DFT results

Ge-substituted R3m InGaZnO4 (Zn-site fraction 6.25%, dopant density 7.7×10²⁰ cm⁻³), crystal with Ga and Zn in separate layers, periodic array of neutral dopants, at the undoped r2SCAN lattice, no spin-orbit coupling
functional: TASK on r²SCAN geometries
remark: the same calculation in HSE06 missed its lab check
rise of the absorption edge (undoped host with as many electrons in rigid bands): 1.362 eV
optical effective mass (undoped host with as many electrons in rigid bands): 0.507 m_e
unscreened plasma energy (undoped host with as many electrons in rigid bands): 2.04 eV

amorphous Al2O3 with 7.2 OH per nm², dicarbonyl(methylcyclopentadienyl)(nitrosyl)molybdenum adsorbed on a full inhibitor layer of acetylacetone (enol) (bound by Hacac + OH* → C5H7O2* + H2O; 3.6 per nm²), 1.11 nm² cell
functional: transition-state theory on r²SCAN+rVV10
remark: not checked against measurements; one patch of a glass that a learned potential made; the slab has a lower form; with estimated vibrations
Arrhenius activation energy of molecular desorption (250 °C): 0.52 eV
log10 of the prefactor of molecular desorption in s⁻¹ (250 °C): 17.9
log10 of the rate constant of molecular desorption in s⁻¹ (150 °C): 11.6
log10 of the rate constant of molecular desorption in s⁻¹ (250 °C): 12.8

amorphous MoO3 with 4.1 OH/nm² (model of the native oxide on Mo), reaction Mo(cht)(CO)3 → Mo(cht)(CO)2* + CO (Mo(cht)(CO)3 = tricarbonyl(cycloheptatriene)molybdenum), 1.46 nm² cell
functional: r²SCAN+rVV10
remark: not checked against measurements; one patch of a glass that a learned potential made
reaction energy (from the separated reactants to the separated products): -0.20 eV

SiO2(101) surface (α-cristobalite) bearing 4.9 OH/nm² as single silanols, reaction O-H* + MgCp2 → O-Mg(C5H5)* + CpH (first ligand exchange), 1.63 nm² cell
functional: ωB97M-V//r²SCAN+rVV10
remark: not checked against measurements
adsorption energy before reaction (negative if bound): -0.83 eV
reaction energy (from the separated reactants to the separated products): -0.40 eV
reaction energy (from the separated reactants to the separated products, at the best site found): -0.89 eV
reaction energy (from the separated reactants to the adsorbed products, before desorption): -1.11 eV
desorption energy of the gaseous product: 0.70 eV